Computed values

interstitial H near the Si(001)/SiO<sub>2</sub> interface, host a-SiO<sub>2</sub>, depth from interface 1: 0.4 Å, bonded neighbors: 1 O at q = +1, 1 Si at q = -1; HISS (remark: one site in one model; the same calculation in HSE06 missed its lab check); transition level above valence band of Si (+1/-1): 1.07 eV